Formula & System & Functional & Remark & Result \\
\hline
Pnnm CaCl2(010) on I41/a SrAu2O4(100) & - & r2SCAN+rVV10 & - & W$_{sep}$ 1.44 J/m^2; minimum interfacial distance 2.14 Å; interface dipole 0.868 eV \\
TaO$_2$ (100)/ScAl$_3$N$_4$ (010) [wurtzite (11-20)] contact & - & r2SCAN+rVV10 with HSE06 band edges & this method failed a lab check: a barrier's change between two metals on one substrate & n-SBH 1.66 eV; p-SBH 3.38 eV \\
Re$_3$Hf/a-Al$_2$O$_3$ & - & r²SCAN & a learned potential made the glass; this method failed a lab check: effective work function on HfO₂ & EWF 3.95 eV \\
3R-CuAlO$_2$ & face: (0 0 1) & r²SCAN & - & (001) surface energy (lowest-energy termination) 2.25 J/m^2; work function Φ of the (001) surface (lowest-energy termination) 6.82 eV \\